Calculated properties

At the r2SCAN level, Ni14CrW in P4/mmm shows a magnetic moment of 0.17 μB per atom. At the r2SCAN level, Ru2FeV in P4/mmm shows a magnetic moment of 0.00 μB per atom. At the r2SCAN level, Cu2TiP2 in P63/mmc shows a magnetic moment of 0.00 μB per atom. According to r2SCAN+rVV10, Np2CrCs2S6 in C2/m has a magnetic moment of 0.91 μB per atom. At the r2SCAN level, Mn3Rh5 in Amm2 shows a magnetic moment of 0.41 μB per atom. According to r2SCAN, La6Si2Sb in Immm has a magnetic moment of 0.27 μB per atom. According to r2SCAN, IrMn3 in Pmmn has a magnetic moment of 0.98 μB per atom. According to r2SCAN, AlInV4 in P4/mmm has a magnetic moment of 0.00 μB per atom. According to r2SCAN, mcbirneyite (copper(II) orthovanadate) has a magnetic moment of 0.00 μB per atom. At the r2SCAN+U+rVV10 level, VK2Cl6 in Pnnm shows a magnetic moment of 0.11 μB per atom. At the r2SCAN+U level, IrNiSr2O6 in P1 shows a magnetic moment of 0.00 μB per atom. At the r2SCAN+U level, Mn6O11F in C2 shows a magnetic moment of 0.00 μB per atom. According to r2SCAN+U, CaMnO4B in Pnma has a magnetic moment of 0.57 μB per atom. According to r2SCAN+U, CoGd2BaO5 in Immm has a magnetic moment of 0.00 μB per atom. According to r2SCAN+U+rVV10, NiAg2K2Cl6 in C2/m has a magnetic moment of 0.18 μB per atom. According to r2SCAN, IrCuCaO5 in P1 has a magnetic moment of 0.12 μB per atom. At the r2SCAN level, Zn5Ba6 in Immm shows a magnetic moment of 0.04 μB per atom. At the r2SCAN level, RhCs2F6 in I4/mmm shows a magnetic moment of 0.11 μB per atom. At the r2SCAN level, ScMnZn11 in C2/m shows a magnetic moment of 0.00 μB per atom. At the r2SCAN level, Ru5Mg2GeB2 in P4/mbm shows a magnetic moment of 0.00 μB per atom. According to r2SCAN+U, copper cobaltite in I41/amd has a magnetic moment of 0.00 μB per atom. At the r2SCAN level, MnMo2B2 in Immm shows a magnetic moment of 0.44 μB per atom. According to r2SCAN, Sc3AsTe in P21/m has a magnetic moment of 0.00 μB per atom. At the r2SCAN level, MgMnCo2C in P4/mmm shows a magnetic moment of 0.00 μB per atom.